First-principles data

gaseous As(OMe), name: methoxoarsenic by ωB97M-V//ωB97X-D3(BJ) (remark: not checked against measurements) → vertical ionization energy 8.20 eV, adiabatic ionization energy 7.94 eV, vertical electron affinity 0.76 eV, adiabatic electron affinity 0.89 eV, anion vertical detachment energy 0.96 eV
monoclinic HfO2 (P21/c), S on O's site, charge 0, at a 3-fold site of O, C1 symmetry by r2SCAN → mean distance from S to 2 Hf neighbours (for the defect's S) 2.365 Å, net spin moment 0 μB
monoclinic ZrO2 (P21/c), interstitial Zr, charge +3, spin 1/2, about C1 symmetry, nucleus: Zr with 7 O at 2.01 to 2.36 Å and 1 Zr at 2.57 Å, 2.57 Å from the atom with the most spin by HSE06 (remark: hardly checked against measurements for such a metal; much of the isotropic part may be the PAW potential's error; the isotropic part is numerically unsure by about 3 MHz; the orbital term is left out, and may be large; the isotropic part lacks core polarization) → principal ⁹¹Zr hyperfine value (smallest in size) -10.7 MHz, principal ⁹¹Zr hyperfine value (middle in size) 38.1 MHz, principal ⁹¹Zr hyperfine value (largest in size) 42.6 MHz
perovskite BaTiO3, (110) film clamped to the lattice of SrRuO3, space group Amm2, pseudocubic axes a ≤ b, single domain at 0 K and fixed strain by r²SCAN+rVV10 with PBEsol's Born charges and ε∞ (remark: this method missed its lab check; the cell is polar, so this may be a frozen ferroelectric's response) → permittivity between fields of ±1 MV/cm (normal to the film) 35.8, polarization induced by 1 MV/cm (normal to the film, in the stiffer sense) 2.88 μC/cm², energy density stored at 1 MV/cm (normal to the film, in the stiffer sense) 1.41 J/cm³
MoFCl3 + F⁻ channel of DEA to gaseous MoF2Cl3 by PBE0-D3(BJ)//ωB97X-D3(BJ) (remark: not checked against measurements) → thermochemical threshold energy at 0 K 0.21 eV
Si-doped polar orthorhombic HfO2 (Pca2₁) with Si on 6.25% of cation sites, (111) film at -1% biaxial strain, one quasi-random Hf30Si2O64 cell, uniform polarization reversal through the tetragonal structure by r²SCAN+rVV10 (remark: this method missed its lab check; the tetragonal structure is distorted; real films switch at far lower fields) → intrinsic coercive field from the path's steepest slope (forward) 11.0 MV/cm, intrinsic coercive field from the path's steepest slope (backward) 10.8 MV/cm
a-InGaZnO4 (low density, 5.53 g/cc), In atom (bonded to 6 O; 3.09 Å from the defect) at interstitial H (charge -1; as H on metal; nearest metals In at 2.0 Å, In at 2.0 Å, Zn at 2.4 Å, Zn at 2.9 Å and In at 3.1 Å) by LAK on r²SCAN geometries (remark: such values missed their lab check, which had only other elements; a learned potential made the glass; usually not the lowest form at this charge) → quadrupole coupling C_Q of ¹¹⁵In -311 MHz
formation of MoHCl(CO)5 from Mo(CO)5 and HCl by gas-phase oxidative addition by PW6B95-D3(BJ)//ωB97X-D3(BJ) (remark: the same calculation in ωB97M-V missed its lab check on transition metals' reaction enthalpies) → reaction enthalpy at 298 K -60.5 kJ/mol
H-elimination step cyclo[C(O)CCHCHCHCHCHCH]* → cyclo[C(O)CCCHCHCHCHCH]* + H* on an Cu(111) slab by rev-vdW-DF2 → C-H distance in the transition state (breaking bond) 1.66 Å, magnitude of the transition state's imaginary frequency (rigid slab) 1021 cm-1, net Bader charge on the adsorbate in the transition state -0.99 e, zero-point correction to the forward barrier -0.21 eV
Y in place of Zr paired with a vacancy of O at the 180° domain wall on (010) in polar orthorhombic (Pca21) ZrO2, with the tetragonal pattern kept and the polar layers in register, charge +1, defect at (0, 0, 0) and (-0.25, -0.25, 0.25) of the non-polar parent's cell, 3-fold O site, one defect per 54 Å² of wall, wall moving with oxygen staying in its cation tetrahedron by r²SCAN on r²SCAN+rVV10 geometries (remark: not checked against measurements; the wall slides freely from some places; only estimated from the clean wall's barrier; uncorrected for its images' field, which can attract the wall) → highest overall climb for the wall to pass the defect (easier direction) 1.047 eV, highest overall climb for the wall to pass the defect (harder direction) 1.089 eV
amorphous indium gallium zinc oxide with an atomic ratio of In:Ga:Zn = 1:1:2, O atom (bonded to 4 Zn; 2.58 Å from the defect) at an O vacancy holding two H (charge 0; as two H on metals; the missing O was bonded to 2 In and 2 Zn; nearest metals Zn at 2.1 Å, Zn at 2.2 Å, In at 2.2 Å, In at 2.5 Å and Zn at 3.5 Å) by LAK on r²SCAN geometries (remark: such values missed their lab check; a learned potential made the glass) → quadrupole coupling C_Q of ¹⁷O -2.58 MHz
CF2 adsorbed on Si(111), with one H on each top Si atom, coverage 0.87 per nm², intact by r²SCAN+rVV10 (remark: at best metastable, as a reacted form is lower in r2SCAN+rVV10) → deformation energy of the surface 0.01 eV, deformation energy of the adsorbate 0.00 eV, interaction energy of the deformed adsorbate and surface -0.13 eV, nonlocal dispersion term of the adsorption energy -0.09 eV, zero-point energy change on adsorption 0.02 eV, highest harmonic wavenumber of the adsorbate 1201 cm-1